formula & symmetry & system & functional & result \\
\hline
LiO$_8$ & C2/m & - & rev-vdW-DF2 & volume 10.4 Å³/atom \\
NbTe$_2$ & - & 2D sheet & LDA & lowest optical phonon at the zone centre (negative if imaginary) 106.0 cm⁻¹ \\